Simulation summary

- Ir(CH2CHCH2)(ads) on Ir(100): optB88-vdW//rev-vdW-DF2 (remark: the same calculation in rev-vdW-DF2 missed its lab check) formation energy (reference species: Ir(s), CH4(g), H2(g)) 2.05 eV
- interstitial O near the interface of amorphous HfO2 on amorphous InGaZn4O7, 0.1 Å into the amorphous HfO2 from interface 2, bonded to 1 O at charge +2, bonded to 2 Hf + 1 In at charge -2, Fermi level at the VBM of amorphous InGaZn4O7, against O2 molecules: DFT (r2SCAN) (remark: one site in one model; the defect moves or rebonds away from this site; not converged with the cell's size; not checked against measurements) formation energy, charge state -2 2.12 eV
- O-site N in amorphous Ga-Zn mixed oxide ([Ga]:[Zn] = 1:1), for EF at the conduction band minimum and ½N2 and ½O2 reservoirs, at the oxygen site formerly bound to gallium at 1.86 and 1.87 Å and zinc at 1.93 Å: HISS (remark: a learned potential made the glass; not checked against measurements, and a related check on crystals missed; one site in one model) formation energy of the defect in the +1 charge state 7.34 eV, formation energy of the defect in the -1 charge state 3.15 eV
- H interstitial near the SiO2/Si(001) interface (model 3), 1.3 Å from interface 1 on the amorphous SiO2 side, Fermi level at the Si VBM, H2 molecules as reference, 1 Si neighbours (q = +1), 1 Si neighbours (q = -1): HISS (remark: one site in one model; its rebonding leaves an atom further out short of a bond; the H stays a proton, with its electrons on the stack's own atoms; not checked against measurements) formation energy, charge state 0 1.05 eV
- indium on the aluminum site near the interface of a-Al2O3 on a-InGa3Zn2O8, 0.0 Å into the amorphous InGa3Zn2O8 from interface 2, at a site bonded to 4 O, Fermi level at the VBM of amorphous InGa3Zn2O8, against tetragonal In and fcc Al: HISS (remark: one site in one model; a hybrid's energy for a metal is a doubtful reference; not checked against measurements) formation energy, charge state +1 2.96 eV, formation energy, charge state 0 4.41 eV
- interstitial O near the interface of amorphous HfO2 on amorphous InGa3Zn2O8, 0.1 Å into the amorphous HfO2 from interface 2, bonded to 1 In + 2 O at charge +2, bonded to 2 Ga + 1 In + 1 Zn at charge -2, Fermi level at the VBM of amorphous InGa3Zn2O8, against O2 molecules: DFT (r2SCAN) (remark: one site in one model; its depth differs with its charge; not checked against measurements) formation energy, charge state +2 0.74 eV
- vacant O site in amorphous Sn–Zn oxide (Sn:Zn = 2:1), average over 6 sites with 2 Sn + 1 Zn around the O site, EF at the CBM, relative to ½O2: hybrid DFT (HSE06) (remark: a learned potential made the glass; not checked against measurements) formation energy of the defect in the +2 charge state 2.22 eV
- atomic O on CH2CHCHCH2-precovered Mo(110) (1.8 CH2CHCHCH2/nm²), surface cell area 1.12 nm²: optB88-vdW//rev-vdW-DF2 (remark: the same calculation in rev-vdW-DF2 missed its lab check on clean surfaces; the layer has a lower arrangement that the search missed) energy of formation from H2O(g) and H2(g) -2.00 eV, change in E_ads with respect to the pristine surface (positive = less strongly bound) -0.08 eV
- C at an interstitial site near the interface of nitrided SiO2 on 4H-SiC(11-20), 0.9 Å into the 4H-SiC from interface 2, bonded to 1 O at charge +2, bonded to 1 N + 3 Si at charge -2, Fermi level at the VBM of 4H-SiC, against graphite: HISS (remark: one site in one model; not checked against measurements) formation energy, charge state +1 3.86 eV, formation energy, charge state 0 5.12 eV, formation energy, charge state -1 8.30 eV
- CH adsorbed on Co/Si-terminated CoSi(100) precovered with 15.4 Si per nm², 1.17 nm² cell: RPBE//rev-vdW-DF2 (remark: the same calculation in rev-vdW-DF2 missed its lab check on clean surfaces) energy of formation from CH4(g) and H2(g) 0.76 eV, change in E_ads with respect to the pristine surface (positive = less strongly bound) -0.95 eV
- near-interfacial H_i defect in the a-HfO2/single-layer WS2 heterostructure, 5.6 Å into the amorphous HfO2 from interface 2, bonded to 1 O at charge +1, bonded to 3 Hf at charge -1, Fermi level at the VBM of monolayer WS2, against H2 molecules: r²SCAN+rVV10 (remark: one site in one model; its depth differs with its charge; not checked against measurements) formation energy, charge state +1 -1.83 eV
- cyclic C(O)CH2CH2CCHCH2CH2CH adsorbed on the Pt(111) surface: r²SCAN+rVV10//rev-vdW-DF2 (remark: the same calculation in rev-vdW-DF2 missed its lab check) reaction energy to form it from the gases H2O, CH4 and H2 7.90 eV
- vacant O site in amorphous In–La oxide (In:La = 5:1), mean over sites, EF = E_CBM, vs. ½O2: HISS (remark: a learned potential made the glass; not checked against measurements) formation energy of the defect in the +2 charge state 3.87 eV
- atomic N adsorbed on Ru(0001) precovered with 1.9 (Cp) per nm², 1.59 nm² cell: optB88-vdW//rev-vdW-DF2 (remark: the same calculation in rev-vdW-DF2 missed its lab check on clean surfaces) energy of formation from NH3(g) and H2(g) -0.35 eV
- Al(hfac)I adsorbed on Al/Cu-terminated η2-CuAl(001) (axes b < c < a), hfac: hexafluoroacetylacetonate: optB88-vdW//rev-vdW-DF2 (remark: the same calculation in rev-vdW-DF2 missed its lab check) formation energy with respect to solid Al and gas-phase HI, H2O, CH4, HF and H2 3.49 eV
- V_O near the a-La2O3/a-SiO2 interface, 2.4 Å from interface 1 on the amorphous La2O3 side, bonded to 3 La atoms, EF at the valence-band top of amorphous La2O3, relative to molecular O2: HISS (remark: one site in one model; not converged with the cell's size; a broken-symmetry spin state; not checked against measurements) formation energy, charge state -2 15.94 eV